DFT results

compound	space group	case	method	remark	result
YSn2	Cmcm	+2.4% biaxial strain in the (001) plane	DFT-r2SCAN	-	longest Y bond length in the first coordination shell 3.550 Å; strain perpendicular to the (001) plane -1.717 %
La3YSc2O6	C2/m, monoclinic	+0.5% axial strain in the [001] direction	DFT-r2SCAN	-	longest Y bond length in the first coordination shell 2.145 Å; average transverse strain -0.181 %
Y4N2STe2	C2/m, monoclinic	-1.6% axial strain in the [001] direction	DFT-HSE06	-	longest Y bond length in the first coordination shell 2.328 Å; average transverse strain 0.454 %
Y3GaO6	Cmc21, orthorhombic	at a pressure of 2.5 GPa	DFT-r2SCAN	-	longest Y bond length in the first coordination shell 2.545 Å; change in cell volume -1.589 %
Y5O7	C2/m, monoclinic	+4.5% axial strain in the [010] direction	DFT-r2SCAN	-	longest Y bond length in the first coordination shell 2.586 Å; average transverse strain -0.958 %
Y4In2O	P21/m, monoclinic	biaxially strained by -2% in the (001) plane	DFT-r2SCAN	-	longest Y bond length in the first coordination shell 2.211 Å; strain perpendicular to the (001) plane 1.559 %
Mg2CdY3Cu3	Amm2, orthorhombic	biaxially strained by -1.5% in the (001) plane	DFT-r2SCAN	-	longest Y bond length in the first coordination shell 3.356 Å; strain perpendicular to the (001) plane 1.515 %
Y5Nb2O12	C2/m, monoclinic	biaxially strained by +2% in the (001) plane	DFT-r2SCAN	-	longest Y bond length in the first coordination shell 2.438 Å; strain perpendicular to the (001) plane -1.606 %
Y2ScZn6Al6	Fmmm, orthorhombic	-	DFT-r2SCAN	-	longest Y bond length in the first coordination shell 3.413 Å
Y6C2N	C2/m, monoclinic	biaxially strained by +3% in the (010) plane	DFT-r2SCAN	-	longest Y bond length in the first coordination shell 2.590 Å; strain perpendicular to the (010) plane -1.163 %
Y6As5S	C2/m, monoclinic	biaxially strained by +2% in the (001) plane	DFT-r2SCAN	-	longest Y bond length in the first coordination shell 2.927 Å; strain perpendicular to the (001) plane -1.460 %
Mg3Y2Co2	C2/m, monoclinic	biaxially strained by +1.5% in the (010) plane	DFT-r2SCAN	-	longest Y bond length in the first coordination shell 3.736 Å; strain perpendicular to the (010) plane -1.694 %
Y4Co3Zn	Pmm2, orthorhombic	biaxially strained by -0.5% in the (010) plane	DFT-PBEsol	-	longest Y bond length in the first coordination shell 3.140 Å; strain perpendicular to the (010) plane 0.632 %
La2YMn4Sn4	Immm, orthorhombic	at a pressure of 2 GPa	DFT-r2SCAN	not the ground state	longest Y bond length in the first coordination shell 3.227 Å; change in cell volume -2.936 %
Y6AsP4Bi	C2/m, monoclinic	+0.8% axial strain in the [001] direction	DFT-r2SCAN	-	longest Y bond length in the first coordination shell 3.041 Å; average transverse strain -0.191 %
YCu2BiO2Se2	Cmm2, orthorhombic	at a pressure of 10 GPa	DFT-r2SCAN	-	longest Y bond length in the first coordination shell 2.247 Å; change in cell volume -8.809 %
Na4Y2ScInS8	C2/m	+2% biaxial strain in the (100) plane	DFT-r2SCAN	-	longest Y bond length in the first coordination shell 2.760 Å; strain perpendicular to the (100) plane -1.005 %
Y6Ag4AlGa	C2/m, monoclinic	biaxially strained by +2.4% in the (010) plane	DFT-r2SCAN	-	longest Y bond length in the first coordination shell 3.809 Å; strain perpendicular to the (010) plane -2.163 %
YCoNi3Sn6	Cm	-3% biaxial strain in the (001) plane	DFT-r2SCAN	-	longest Y bond length in the first coordination shell 3.784 Å; strain perpendicular to the (001) plane 4.942 %
Y6AgIn5	Cmmm	-	DFT-r2SCAN	-	longest Y bond length in the first coordination shell 3.797 Å
Y2In4O9	Cm	+1% biaxial strain in the (001) plane	DFT-r2SCAN	-	longest Y bond length in the first coordination shell 2.527 Å; strain perpendicular to the (001) plane -0.738 %
YHfNO2	I212121, orthorhombic	at a pressure of 10 GPa	DFT-HSE06	-	longest Y bond length in the first coordination shell 2.339 Å; change in cell volume -4.560 %
Pb2YNbO6	C2/m, monoclinic	biaxially strained by +1.6% in the (001) plane	DFT-HSE06	-	longest Y bond length in the first coordination shell 2.264 Å; strain perpendicular to the (001) plane -1.823 %
SmYCo	Immm	+1% biaxial strain in the (100) plane	DFT-PBEsol	doubtful	longest Y bond length in the first coordination shell 2.754 Å; strain perpendicular to the (100) plane -0.649 %
Y4SnTe4	C2/m, monoclinic	biaxially strained by +0.75% in the (100) plane	DFT-r2SCAN	-	longest Y bond length in the first coordination shell 3.160 Å; strain perpendicular to the (100) plane -0.522 %
Y2Ni2Zn	Immm, orthorhombic	-	DFT-r2SCAN	-	longest Y bond length in the first coordination shell 3.489 Å
Y2Pt6Al	C2/m, monoclinic	biaxially strained by +0.75% in the (001) plane	DFT-r2SCAN	-	longest Y bond length in the first coordination shell 3.665 Å; strain perpendicular to the (001) plane -0.772 %
Y5Rh2O12	C2/m, monoclinic	at a pressure of 16 GPa	DFT-r2SCAN	-	longest Y bond length in the first coordination shell 2.330 Å; change in cell volume -7.916 %
SrYMg4Pt2	Amm2, orthorhombic	+1% axial strain in the [100] direction	DFT-r2SCAN	-	longest Y bond length in the first coordination shell 3.494 Å; average transverse strain -0.292 %
LiYBr4	P2/m, monoclinic	+2% axial strain in the [010] direction	HSE06+D3	-	longest Y bond length in the first coordination shell 2.832 Å; average transverse strain -0.577 %